Computed values

When interstitial H near the interface of SiO2 on relaxed Si0.5Ge0.5(001) (0.3 Å into the Si0.5Ge0.5 from interface 1, bonded to 2 Si at charge +1, bonded to 1 Si at charge -1) is calculated with HSE06 (remark: one site in one model), the total spin magnetisation in charge state -1 is 0.00 Bohr magnetons, the shortest interatomic distance from the H atom to a bonded neighbour, Si, charge state -1 is 1.520 angstrom and the IAO partial charge on H (charge state -1) is -0.19 e. We ran r²SCAN molecular dynamics on the recoil ejection of Cl from the surface of pristine Ge(100) in the p(2×2) buckled-dimer reconstruction after an uptake of 6.3 Cl atoms nm⁻² (kick along the outward normal to the Cl atom, which has 1 Cl-Ge bond to the surface and is outermost, 1.28 nm² cell at 0 K, one trajectory after a recoil of 4.026 eV) and found that its surface-normal KE of Cl (t = 13.21 fs) is 2.97 eV, its surface-normal KE of Cl (t = 25.29 fs) is 1.97 eV, its surface-normal KE of Cl (t = 43.78 fs) is 1.06 eV, its surface-normal KE of Cl (t = 68.38 fs) is 0.59 eV and its surface-normal KE of Cl (t = 99.64 fs) is 0.37 eV. We ran rev-vdW-DF2 on isolated K adatom on an unsupported 1T-HfSe2 monolayer (remark: depends on the cell's size; not checked against measurements) and found that its binding energy of the free neutral atom to the sheet (positive if bound) is 2.58 eV. When a nearest-neighbor V_O–Be_Ga pair in monoclinic Ga2O3 (charge +1, at a 4-fold site of Ga and a 3-fold site of O, Cs symmetry, local vibrational mode: the 2nd highest of 2) is calculated with HSE06 at r²SCAN's lattice (remark: its lab check passed, but had no case like this), the mode frequency (harmonic) is 912 cm-1. When the reaction Ir(C2H4)(acac)* → Ir(C2H4)* + acac* on Ir(100) (acac: acetylacetonate) is calculated with r²SCAN+rVV10//rev-vdW-DF2 (remark: this method puts whole depositions too far uphill), the energy change of the surface reaction, each species adsorbed on its own is -0.13 eV. When Al on Zr's site next to Si on Zr's site in monoclinic ZrO2 (space group P21/c) (charge -1, atom: Si with 4 O at 1.65 to 1.67 Å, part of the defect) is calculated with r²SCAN, the ground-state Bader charge of Si is 3.16 e. We ran rev-vdW-DF2 on the band of the rock of CH3 bonded to Si (the highest in wavenumber of 3 such; 3 modes per cell) at the reacting site after the step SiMe3(NMe2) → SiMe3* + NMe2* on Mo(110) with 0.5 ML O in threefold hollows, (2×1) (1.1 nm² cell) (remark: such values missed their lab check in r2SCAN+rVV10; the product may have lower forms) and found that its intensity-weighted band centre (harmonic) is 829 cm-1. We ran RPBE ΔSCF on r²SCAN+rVV10 geometries on an I atom (bonded to 3 Cu of the surface; one of 2 alike) of reacted BI3 (split into BI (on Cu) and 2 × I (on Cu)) on clean Cu(111) surface (coverage 1.14 per nm²) (remark: its lab check passed, but had no case like this; other products may be lower) and found that its I 3d5/2 core-level binding energy (CLBE, Fermi-level reference, aligned to one measured peak) is 619.41 eV. When a nearest-neighbor Si_Hf–Si_Hf pair in HfSiO4 (space group I41/amd, no. 141) (charge +1, spin 1/2, about C1 symmetry, nucleus: Si with 4 O at 1.61 to 1.70 Å, 1.7 Å from the atom with the most spin) is calculated with PBEsol on HSE06 geometries (remark: the isotropic part lacks core polarization), the A_iso(²⁹Si) is 27.2 MHz and the axial component b of the ²⁹Si hyperfine tensor (A∥ = a + 2b) is -0.69 MHz. We ran rev-vdW-DF2 on an ordered monolayer of the alcohol C8H18O (R-OH → RO* + H*, R = octyl, H* on a surface anion) on bare (1-102)-oriented α-Al2O3 substrate (4.11 molecules per nm², 1 per cell) (remark: this kind of calculation missed its lab check; such tilts were far too large) and found that its off-normal tilt of the molecular chains is 46 degrees. When W substituting for Al at the metastable form of the coincidence interface of RuAl(110) with O-terminated α-quartz SiO2(0001) (substituting on the most open Al site, one solute atom per 1.26 nm², matched at 10:6 surface cells, rotated by 0°, SiO2 strained by 1.1% and -1%) is calculated with r²SCAN (remark: not checked against measurements; an idealized interface, with no sites tried inside the SiO2; the partner has distorted; the clean interface may be only metastable; may not be fully relaxed; the host has moments that may be an artifact; the interface was relaxed in a higher electronic state), the bulk-to-segregation-site energy difference for the solute, substitutional in bulk RuAl as reference (negative = exothermic segregation) is 0.86 eV. We ran rev-vdW-DF2 on the reaction H2* → 2 H* on Ni/Si-terminated NiSi(111) precovered with 1.9 (EtCp) per nm² (1.54 nm² cell) (remark: this method missed its lab check on clean surfaces' barriers; the clean surface's cell may differ in width; it binds differently on the clean surface) and found that its transition-state destabilisation relative to the clean surface, both energies referenced to the gas (positive = less stable) is 0.08 eV. When Y on Hf's site next to Zr on Hf's site in HfO2 (space group Pca21) (charge 0, spin 1/2, about C1 symmetry, nucleus: Hf with 7 O at 2.08 to 2.21 Å, 2.13 Å from the atom with the most spin) is calculated with DD-PBE0 on HSE06 geometries (remark: the electron may be partly the host's own), the Voronoi spin population of the atom is -0.008 electrons. We ran r²SCAN on a nearest-neighbor H_i–O_Se pair in 2H-WSe2 (space group P63/mmc, no. 194) (2H polytype, at the measured lattice, charge 0, C3v symmetry, local vibrational mode: the 2nd highest of 4, a bend or wag of H across its bond to O, 2-fold degenerate) (remark: a nearby empty level may soften the modes too much) and found that its change in harmonic wavenumber upon deuteration at the defect's H site is -176.0 cm-1, its H/D wavenumber ratio in the harmonic approximation on deuteration of the defect is 1.292 and its Δω_harm (¹⁶O → ¹⁸O at the defect O) is -6.9 cm-1. We ran HSE06 ΔSCF on a C atom (bonded to 4 Si at 1.85 to 2.15 Å; 3.0 Å from the defect's centre; 3.8 Å into the 4H-SiC from the interface) at a C vacancy (charge -2; 6.9 Å into the 4H-SiC from the interface) in a stack of SiO2/4H-SiC(11-20) stack (remark: atoms' shifts narrowly missed their lab check; one small model of the interface) and found that its C 1s core-level shift relative to the same atom in the defect-free structure is -1.49 eV. We ran LAK on r²SCAN geometries on an O atom (neighbours Ga at 1.84 Å (which has 4 O), Ga at 1.90 Å (4 O), In at 2.14 Å (5 O); 2.1 Å from the defect) at an O vacancy (charge +2; the missing O was bonded to 1 In, 2 Ga and 1 Zn; nearest metals In at 1.9 Å, Ga at 2.2 Å, Zn at 2.2 Å, Ga at 2.3 Å and Zn at 2.9 Å) in amorphous In-Ga-Zn oxide (In:Ga:Zn = 2:1:1) (remark: such values missed their lab check; a learned potential made the glass) and found that its C_Q (e²qQ/h) of ¹⁷O is 3.48 MHz and its EFG tensor asymmetry is 0.54. When an O atom (bonded to 2 Ga and 1 Zn; 3.66 Å from the defect) at an O vacancy with one H 2.3 Å away (charge -1; as H on metal; the missing O was bonded to 1 Ga and 3 Zn; the metals nearest to the vacant site are Ga at 1.5 Å, Zn at 1.7 Å, Zn at 1.7 Å, Zn at 2.6 Å and In at 3.4 Å) in amorphous InGaZnO_x (In/Ga/Zn molar ratio 1/3/6) is calculated with HSE06 on r²SCAN geometries (remark: such values missed their lab check; a learned potential made the glass; metals trap two of the electrons, and in HSE06 such forms are almost never as stable as charge +1), the C_Q (e²qQ/h) of ¹⁷O is 4.71 MHz. When gaseous HfMe(NMe2) (name: (dimethylamido)(methyl)hafnium) is calculated with G0W0@ωB97X-D3(BJ)//ωB97X-D3(BJ) (remark: not checked against measurements; the spin-orbit correction may lower a closed shell slightly too much), the vertical ionization energy from occupied level 1 (counted from the HOMO, degenerate levels as one) is 6.2 eV, the vertical ionization energy from occupied level 2 (counted from the HOMO, degenerate levels as one) is 8.9 eV, the vertical ionization energy from occupied level 3 (counted from the HOMO, degenerate levels as one) is 9.8 eV, the vertical ionization energy from occupied level 4 (counted from the HOMO, degenerate levels as one) is 11.6 eV, the vertical ionization energy from occupied level 5 (counted from the HOMO, degenerate levels as one) is 13.4 eV and the vertical ionization energy from occupied level 6 (counted from the HOMO, degenerate levels as one) is 13.6 eV. We ran r²SCAN molecular dynamics on the recoil ejection of H from the surface of H/Si(111) at 1 ML on top Si sites, with an excess of 10.4 H per nm² (kick along the outward normal to the H atom, which has 1 H-Si bond to the surface and is outermost, 1.15 nm² cell at 0 K, one trajectory after a recoil of 3.809 eV) and found that its change in potential energy ΔU at t = 2.11 fs is 1.18 eV, its change in potential energy ΔU at t = 4.92 fs is 2.63 eV, its change in potential energy ΔU at t = 9.26 fs is 3.27 eV and its change in potential energy ΔU at t = 14.45 fs is 3.49 eV. We ran r²SCAN on an O atom (bonded to 4 In at 2.07 to 2.32 Å) in amorphous In-Ga-O with In:Ga = 3:1 (defect-free, quenched sample 6) (remark: such values missed their lab check; a learned potential made the glass; the sign means little, as η is near 1) and found that its C_Q (e²qQ/h) of ¹⁷O is 1.96 MHz and its EFG tensor asymmetry is 0.93. When the point defect Rh_Zr in ZrHfO4 (space group Cmmm, no. 65) (with the pure elements as reservoirs) is calculated with HSE06 (remark: an unsure finite-size correction; a hybrid suits this metal reservoir poorly; not checked against measurements), the formation energy at the VBM for charge state -5 is 29.32 eV. When Ni diffusion along the Σ5 (310)[001] symmetric tilt grain boundary in fcc Rh is calculated with r²SCAN (remark: this method missed its lab check; may depend on the cell's width), the Q along [1-30] (formation + migration) is 1.53 eV, the activation energy in the easiest direction minus the bulk value is -2.01 eV and the minimum Q_gb plus segregation energy, relative to lattice diffusion is -2.16 eV. When an antiparallel bilayer of MgCl2 on ZrS2 in AbC CbA stacking (sites lettered from the bottom, anions in capitals, strained to a common lattice) is calculated with optB86b-vdW (remark: not checked against measurements), the relative energy ΔE (reference: AbC AcB stacking) is 58.07 meV per unit cell, the interlayer distance between facing atomic planes is 3.575 angstrom and the ΔV (top vacuum − bottom vacuum) is 118.1 mV. We ran PBEsol on the band of the bend of OH bonded to Hf and Si (mixed with the Si-O stretch of OH bonded to Si; one mode per cell) at the reacting site before the step O-H* + O-Hf(OMe)3* → (O)2Hf(OMe)2* + MeOH (earlier: Hf(OMe)4 monomer binds at O-H and loses OMe as MeOH) on amorphous SiO2 with 4.1 OH per nm² (1.5 nm² cell) (remark: such values missed their lab check in r2SCAN+rVV10; one small patch, and a learned potential made the glass) and found that its harmonic normal-mode frequency is 884 cm-1. We ran r²SCAN+rVV10 on cation-codoped polar orthorhombic HfO2 containing Ca (6.25% of cation sites) and Nb (12.5% of cation sites) (stress-free, one quasi-random Hf26Nb4Ca2O64 cell) and found that its effective coordination number of O is 3.3 and its mean interatomic distance from O to its bonded neighbors is 2.118 angstrom. When the cleavage of the Hf–O bond by aqueous F⁻ in the Hf(OH)3-OHf(OH)3 cluster model of HfO2 (4 further explicit waters, etchant at 1 mol/L, a path on which the metal first binds the new group) is calculated with LC-ωPBE-D3(BJ)/SMD//B3LYP-D4 (remark: this method missed its lab check; includes the metal's uptake of water; the metal may hold too few waters; forms with a further bridge, which can be much lower, were left out), the ΔG of the reactant complex vs. separated reactants (25 °C) is -97.7 kJ/mol, the Gibbs free energy of the first transition state (Hf-F bond formation) relative to the separated reactants at 25 °C is -68.0 kJ/mol, the intermediate free energy referenced to the free reactants (bond not yet broken, entering group other than water bonded to the metal, 25 °C) is -141.1 kJ/mol, the G_rel(TS2) at 25 °C (Hf–O bond rupture, isolated reactants = 0) is -81.8 kJ/mol and the relative free energy of the product complex (PC) at 25 °C, with the sum of the isolated reactants set to zero is -121.5 kJ/mol. We ran HSE06 on the point defect P_i in c-BAs (charge +1) (remark: from a small supercell, whose images affect the defect strongly) and found that its d(P–B) to the closest B atom is 1.78 angstrom, its bond-stretching force constant k between P and its nearest B neighbor is 23.6 eV/Å², its radial distance R of the 2 nearest As atoms from P is 2.21 angstrom, its radial force constant k_r between P and each of its 2 nearest As neighbours is 12.8 eV/Å², its 2nd to 3rd shortest P–B interatomic distance is 2.56 angstrom and its bond-stretching force constant between phosphorus and each of its 2nd to 3rd closest boron atoms is 1.9 eV/Å². When Mn on Al's site in GaAl7N8 (space group Cm) (an ordered alloy, on the 4b site with 4 N neighbours at a mean 1.89 Å) is calculated with r²SCAN, the d_min(Mn–N), q = -1 is 2.06 angstrom and the Mn dopant offset from the lattice site at q = -1 is 0.02 angstrom. We ran TASK on an N dangling bond (backed by two Ga and one Al) with added F near the interface of Si3N4 on the polar faces of Al0.25Ga0.75N (1.1 Å into the Al0.25Ga0.75N from interface 2, the N face, (000-1), of Al0.25Ga0.75N against Si3N4) (remark: one site in one model; a lower structure may be missing; the passivant doesn't stay bonded at the defect; the defect moves or rebonds away from this site; its depth differs with its charge; the same calculation in HSE06 missed its lab check) and found that its E_t − E_v (-1/-2), Al0.25Ga0.75N is 1.65 eV. When an S atom taking the place of an N dangling-bond atom backed by two Si and one Ga, near the interface of Si3N4 deposited on polar-face GaN (1.3 Å into the amorphous Si3N4 from interface 1, the Ga face, (0001), of GaN against Si3N4) is calculated with r²SCAN (remark: one site in one model; not checked against measurements), the passivation reaction energy (negative if exothermic) exchanging atoms with orthorhombic S8 and N2 molecules (Fermi level at mid-gap of GaN) is -0.42 eV. When the recoil ejection of C from the surface of 4H-SiC(0001) (H-covered, one H atop each uppermost Si) (kick 25° from the outward normal at a random open azimuth to the C atom, which has 4 C-Si bonds to the surface and lies 2.10 Å below the highest atom, 0.98 nm² cell at 0 K) is calculated with r²SCAN molecular dynamics (remark: not checked against measurements), the estimated outward kinetic energy E_k retained by the carbon atom after ejection by a recoil of 19.69 eV is 0.33 eV and the estimated outward kinetic energy E_k retained by the carbon atom after ejection by a recoil of 20.77 eV is 1.24 eV. When Zn at the coincidence interface of Ru(0001) with Ta-terminated WC-type TaN(0001) (one solute atom per 1.01 nm², matched at 16:13 surface cells, rotated by 13.9°, TaN strained by 2.2% and 2.2%) is calculated with r²SCAN (remark: not checked against measurements; an idealized interface, with no sites tried inside the TaN), the segregation energy at the most stable site, relative to a substitutional site in bulk Ru (negative = favorable segregation) is -0.56 eV.